Calculated properties

Calculations on Pb5SSe2Te2 (R3m) with LDA yield a calculated direct gap E_g,dir of 0.361 eV.

Calculations on Ga substituting for Ir in IrO2 (P42/mnm) (under +0.75% of biaxial strain in the (001) plane, 12.5% Ga) with PBEsol yield a lattice parameter a of 4.518 angstrom, a c lattice constant of 3.130 angstrom, an average distance from the dopant site to its 6 nearest neighbors of 1.977 angstrom and a relative change in mean atomic volume of -0.596 %.

With PBE, we obtain for a neutral Zn vacancy (site 2 of 3) in Zn₃HgMgS₅ (Cm) (30-atom simulation cell) a mean outward NN displacement Δr around the defect of 0.074 angstrom and a maximum host-atom displacement of 0.130 angstrom.

Calculations on a (001)-oriented film of CoRuSi₂ (with a thickness of about 9 Å) with MS2 yield a calculated energy band gap of 0.0 eV.

Calculations on Sc-site Y in ScTe (P6₃/mmc) (6.25% Y-doped) with WC yield a DOS within ~0.4 eV of E_F of 0.636 states/eV per atom.

Calculations on the (100) surface of FeB-type HfSi (Pnma) (17.1 Å film) with PBEsol yield an electron work function of 2.8 eV.

With r2SCAN, we obtain for a (1 0 1)-oriented gamma-AlTi surface (4.6 Å thick film) an electron work function of 4.4 eV.

With r2SCAN, we obtain for a two-dimensional crystal of InAl₅Te₃Se₃ an E_mix (reference: In₂TeSe and Al₂TeSe sheets of the same type) of 6.668 meV per atom.